Within r²SCAN+rVV10, MoSe6V2 (P3m1) is found to have a ΔE_f of -0.82 eV per atom.